Task: estimate the r²SCAN+rVV10 result for NbNiS2 (space group P21/c).
Answer: percentage of solar radiation absorbed by an opaque slab 58 %, T_lum (film thickness 10 nm) 36 %, hyperbolic window width 0.00 eV and mean interband ε″ (800–2500 nm) 17

Task: estimate the r²SCAN result for ZrAsSe (space group Immm).
Answer: percentage of solar radiation absorbed by an opaque slab 55 %, T_lum (film thickness 10 nm) 30 %, hyperbolic window width 0.28 eV and mean interband ε″ (800–2500 nm) 13

Task: estimate the r²SCAN result for TlTe2O6 (space group Fd-3m).
Answer: percentage of solar radiation absorbed by an opaque slab 69 %, T_lum (film thickness 10 nm) 95 % and mean interband ε″ (800–2500 nm) 11

Task: estimate the r²SCAN+rVV10 result for CdSnSbAs (space group R3m).
Answer: percentage of solar radiation absorbed by an opaque slab 60 %, T_lum (film thickness 10 nm) 40 %, hyperbolic window width 0.00 eV and mean interband ε″ (800–2500 nm) 5.8

Q: What does r²SCAN give for Ba3Ru(CN)3 (space group P6_3/m)?
A: The percentage of solar radiation absorbed by an opaque slab is 72 %, the T_lum (film thickness 10 nm) is 57 %, the hyperbolic window width is 0.53 eV and the mean interband ε″ (800–2500 nm) is 0.98.

Task: estimate the r²SCAN result for La2Al2Ge2C (space group C2/m).
Answer: percentage of solar radiation absorbed by an opaque slab 53 %, T_lum (film thickness 10 nm) 20 %, hyperbolic window width 0.00 eV and mean interband ε″ (800–2500 nm) 13

Task: estimate the r²SCAN+rVV10 result for Cm2SiI2 (space group P-3m1).
Answer: percentage of solar radiation absorbed by an opaque slab 72 %, T_lum (film thickness 10 nm) 60 %, hyperbolic window width 0.00 eV and mean interband ε″ (800–2500 nm) 6.0

Q: What does r²SCAN+rVV10 give for BaYbCdP2 (space group Cmc2_1)?
A: The percentage of solar radiation absorbed by an opaque slab is 69 %, the T_lum (film thickness 10 nm) is 50 %, the hyperbolic window width is 0.00 eV and the mean interband ε″ (800–2500 nm) is 6.0.

Q: What does r²SCAN give for Mg2ZrPd (space group F-43m)?
A: The percentage of solar radiation absorbed by an opaque slab is 44 %, the T_lum (film thickness 10 nm) is 21 % and the mean interband ε″ (800–2500 nm) is 34.

Task: estimate the r²SCAN result for La2NiPN (space group P2_1/m).
Answer: percentage of solar radiation absorbed by an opaque slab 60 %, T_lum (film thickness 10 nm) 37 %, hyperbolic window width 0.00 eV and mean interband ε″ (800–2500 nm) 13

Task: estimate the r²SCAN result for LaSbO (space group C2/m).
Answer: percentage of solar radiation absorbed by an opaque slab 52 %, T_lum (film thickness 10 nm) 48 %, hyperbolic window width 0.99 eV and mean interband ε″ (800–2500 nm) 26

Q: What does r²SCAN give for Sr5SnSi2 (space group I4/mcm)?
A: The percentage of solar radiation absorbed by an opaque slab is 58 %, the T_lum (film thickness 10 nm) is 27 %, the hyperbolic window width is 0.00 eV and the mean interband ε″ (800–2500 nm) is 6.9.

Task: estimate the r²SCAN result for Sc2ZrN3 (space group P-3m1).
Answer: percentage of solar radiation absorbed by an opaque slab 44 %, T_lum (film thickness 10 nm) 92 %, hyperbolic window width 0.09 eV and mean interband ε″ (800–2500 nm) 14

Task: estimate the r²SCAN result for Hf2Rh5Sb (space group Pbam).
Answer: percentage of solar radiation absorbed by an opaque slab 45 %, T_lum (film thickness 10 nm) 17 %, hyperbolic window width 0.00 eV and mean interband ε″ (800–2500 nm) 33

Task: estimate the r²SCAN+rVV10 result for RbUSeS (space group R3m).
Answer: percentage of solar radiation absorbed by an opaque slab 81 %, T_lum (film thickness 10 nm) 90 %, hyperbolic window width 0.00 eV and mean interband ε″ (800–2500 nm) 4.3

Q: What does r²SCAN give for FePS (space group P2/m)?
A: The percentage of solar radiation absorbed by an opaque slab is 54 %, the T_lum (film thickness 10 nm) is 24 %, the hyperbolic window width is 0.00 eV and the mean interband ε″ (800–2500 nm) is 9.2.